rev-vdW-DF2 gives gaseous Zr(C14H14)Cl2 (C14H14 has SMILES c1c[cH-]c(C2CCC2c2ccc[cH-]2)c1) (from the crystal with space group P21/c, 4 formula units per primitive cell) a molecular dipole moment of 5.30 D, an average length of the Zr–Cl bonds of 2.423 angstrom and an average length of the Zr–C bonds of 2.531 angstrom.
ωB97M-V//ωB97X-D3(BJ) gives the dissociative (e,2e) ionization of gas-phase TaCl₅(CO) to CO⁺ and neutral TaCl₅ (remark: not checked against measurements) a thermochemical threshold at 0 K of 14.59 eV.
r²SCAN on HSE06 geometries gives a Fe_Si center in 4H-silicon carbide (4H polytype, charge -2, spin 2, on the hexagonal site of Si, about Cs symmetry, nucleus: C with 3 Si at 1.82 to 1.83 Å and 1 Fe at 2.04 Å, 2.04 Å from the atom with the most spin) (remark: sensitive to the k-mesh) a local spin population from Voronoi analysis of 0.078 electrons.
Measurements on the (100) surface of Mo (Im-3m) find a work function of 4.3 eV (bcc, (100) face, field emission). RPBE on rescaled PBEsol geometries predicts that the (1 0 0) surface of molybdenum (space group Im-3m) (unreconstructed surface) (remark: not checked against measurements) has a work function of 3.67 eV.
r²SCAN+rVV10 predicts that the etch step (*O)2GeF2 + H2O(g) → (*O)GeF2(OH) + *OH (H2O breaking the Ge-O back bond; once the site has reacted with 1 HF; Ge in place of the reacting Si atom) on α-cristobalite SiO₂(101) surface with 4.9 single silanols/nm² (simulation box with 1.63 nm² in-plane area) has a change in outward dipole moment per cell from the initial surface to the adsorbed products of -0.17 e Å.
r²SCAN on HSE06 geometries predicts that P on O's site in MgO (space group Fm-3m) (charge +2, spin 1/2, about C2 symmetry, nucleus: O with 6 Mg at 2.08 to 2.14 Å, 3.22 Å from the atom with the most spin, mean of 2 alike) (remark: this charge is never the stable one; in a test radical the isotropic part was over 25% off the all-electron value) has an isotropic ¹⁷O hyperfine constant A_iso of -6.78 MHz and a ¹⁷O anisotropic HFCC A_aniso (A∥ = A_iso + 2A_aniso) of -3.52 MHz.
LAK on r²SCAN geometries predicts that an O atom (bonded to 2 In and 1 Ga; 3.83 Å from the defect) at interstitial H (charge -1; as H on metal; nearest metals Ga at 1.6 Å, In at 1.9 Å, Ga at 2.7 Å, In at 2.9 Å and Ga at 3.0 Å) in amorphous In-Ga-O with In:Ga = 1:1 (remark: such values missed their lab check; a learned potential made the glass; usually not the lowest form at this charge) has a NQCC C_Q for ¹⁷O of 5.05 MHz.
HISS predicts that V_O near the a-Al₂O₃/β-Ga₂O₃(-201) interface (0.8 Å into the β-Ga2O3 from interface 2, at a site bonded to 3 Ga) (remark: one site in one model; includes a wider rearrangement of the stack; the same calculation in HSE06 missed its lab check) has a (+2/0) CTL referenced to the VBM of β-Ga₂O₃ of 3.95 eV.